First-principles data

Ca4CoO6 (#167) by r²SCAN+U → dNN(Co–O) 1.92 angstrom, dNN(Ca–O) 2.28 angstrom
Cs2SnI4Br2 (#12) by r²SCAN+rVV10 → dNN(Sn–Br) 2.65 angstrom, dNN(Sn–I) 2.86 angstrom, dNN(Cs–Br) 3.87 angstrom
KZnB3O6 (#2) by r²SCAN → dNN(B–O) 1.33 angstrom, dNN(Zn–O) 1.89 angstrom, dNN(K–O) 2.65 angstrom
YAu2Si2 (I4/mmm) by r²SCAN → smallest silicon–silicon separation d_min 2.29 angstrom, dNN(Au–Si) 2.54 angstrom, dNN(Y–Si) 3.21 angstrom
antiperovskite Sr3SnO by r²SCAN+rVV10 → dNN(Sr–O) 2.56 angstrom, dNN(Sr–Sn) 3.62 angstrom
cubic double perovskite Ba2BiTaO6 by r²SCAN → dNN(Ta–O) 1.99 angstrom, dNN(Bi–O) 2.32 angstrom, dNN(Ba–O) 3.05 angstrom
BaH2SiP4O14 (#2) by r²SCAN → dNN(H–O) 1.01 angstrom, dNN(P–O) 1.50 angstrom, dNN(Si–O) 1.75 angstrom, dNN(Ba–O) 2.69 angstrom
GeF3 (#225) by r²SCAN → dNN(Ge–F) 1.80 angstrom
Sr2YCu2GaO7 (Ima2) by r²SCAN → dNN(Ga–O) 1.83 angstrom, dNN(Cu–O) 1.92 angstrom, dNN(Y–O) 2.36 angstrom, dNN(Sr–O) 2.46 angstrom
Na(CH4ON2)Cl·H2O (#5) by r²SCAN+rVV10 → dNN(O–H) 0.98 angstrom, dNN(N–H) 1.01 angstrom, dNN(C–O) 1.26 angstrom, dNN(H–Cl) 2.16 angstrom, dNN(Na–O) 2.31 angstrom
Ag2CuSbS4 (#121) by r²SCAN → dNN(Cu–S) 2.31 angstrom, dNN(Sb–S) 2.41 angstrom, dNN(Ag–S) 2.54 angstrom
potassium pentafluoroaluminate (#123) by r²SCAN → dNN(Al–F) 1.79 angstrom, dNN(K–F) 2.80 angstrom